Calculated properties

Q: What does r²SCAN+rVV10 give for tetragonal Hg2TaBr5 in I4mm?
A: The formation energy is -0.68 eV/atom.

Q: What does DFT (r2SCAN) give for hexagonal Zr6CrIn2 in P-62m?
A: The formation energy is -0.18 eV/atom.

Q: What does DFT (r2SCAN) give for orthorhombic Y2Ru3Ga4 in Fmmm?
A: The formation energy is -0.46 eV/atom.

Task: estimate the DFT (r2SCAN) result for Pd2CrSe2 in Ibam.
Answer: formation energy -0.31 eV/atom

Task: estimate the DFT (r2SCAN) result for tetragonal Hf2AuAl in P4/mmm.
Answer: formation energy -0.44 eV/atom

Task: estimate the DFT (r2SCAN) result for Y2Rh5As2 in P4/mmm.
Answer: formation energy -0.85 eV/atom

Task: estimate the r²SCAN+U result for tetragonal Li6FeO4 in P4_2/nmc.
Answer: formation energy -1.92 eV/atom

Q: What does r²SCAN+U give for triclinic CuNi2Ge4O12 in P-1?
A: The formation energy is -1.42 eV/atom.

Task: estimate the DFT (r2SCAN) result for monoclinic ScZrIn3 in P2_1/c.
Answer: formation energy -0.41 eV/atom

Q: What does DFT (r2SCAN) give for Sc3RuPd2Ga3 in P-62m?
A: The formation energy is -0.81 eV/atom.

Task: estimate the r²SCAN+rVV10 result for orthorhombic CeAm2Po3 in Immm.
Answer: formation energy -1.38 eV/atom

Q: What does r²SCAN+U give for NaCd2CrF8 in Cmmm?
A: The formation energy is -2.76 eV/atom.

Task: estimate the DFT (r2SCAN) result for orthorhombic Ba2PtIrN2 in Pmmm.
Answer: formation energy -0.72 eV/atom

Task: estimate the DFT (r2SCAN) result for orthorhombic MoCrNiRu in Pmmm.
Answer: formation energy 0.07 eV/atom

Q: What does r²SCAN+rVV10 give for monoclinic BaAg2SiTe3Se in Cm?
A: The formation energy is -0.68 eV/atom.

Q: What does DFT (r2SCAN) give for orthorhombic V3Cr3B8 in Pmm2?
A: The formation energy is -0.65 eV/atom.

Q: What does DFT (r2SCAN) give for orthorhombic YMn2AsN in Cmcm?
A: The formation energy is -0.98 eV/atom.

Q: What does DFT (r2SCAN) give for orthorhombic ordered Ba0.1875Ca0.8125 in Amm2?
A: The formation energy is 0.02 eV/atom.

Task: estimate the DFT (r2SCAN) result for tetragonal CoCuZnGa in P4mm.
Answer: formation energy -0.08 eV/atom

Task: estimate the DFT (r2SCAN) result for tetragonal LaZn3Ga4 in P4/mmm.
Answer: formation energy -0.36 eV/atom

Task: estimate the DFT (r2SCAN) result for tetragonal BaIn4Ga3 in P4/mmm.
Answer: formation energy -0.32 eV/atom

Task: estimate the r²SCAN+rVV10 result for monoclinic C14H2F10N2O2 in P2_1/c.
Answer: formation energy -0.76 eV/atom

Q: What does r²SCAN+rVV10 give for Rb2AgAsS4 in Fddd?
A: The formation energy is -0.74 eV/atom.

Task: estimate the r²SCAN+rVV10 result for trigonal Li4AgI5 in P3m1.
Answer: formation energy -1.14 eV/atom

Q: What does r²SCAN+rVV10 give for monoclinic Tl5GaCl6 in C2/m?
A: The formation energy is -1.09 eV/atom.

Task: estimate the r²SCAN+U+rVV10 result for monoclinic KSrCuBr5 in C2/c.
Answer: formation energy -1.48 eV/atom

Task: estimate the DFT (r2SCAN) result for orthorhombic Na2TlCaF8 in Pmmm.
Answer: formation energy -2.70 eV/atom

Q: What does DFT (r2SCAN) give for cubic K2PmPuO6 in Fm-3m?
A: The formation energy is -2.69 eV/atom.

Q: What does DFT (r2SCAN) give for tetragonal Pt5Zn4Al in P4/mmm?
A: The formation energy is -0.73 eV/atom.

Task: estimate the r²SCAN+rVV10 result for monoclinic PbPdBr5 in C2/c.
Answer: formation energy -0.62 eV/atom

Task: estimate the DFT (r2SCAN) result for Heusler LaCu2In.
Answer: formation energy -0.29 eV/atom

Task: estimate the r²SCAN+rVV10 result for monoclinic C12H12N2S2 in P2_1.
Answer: formation energy 0.04 eV/atom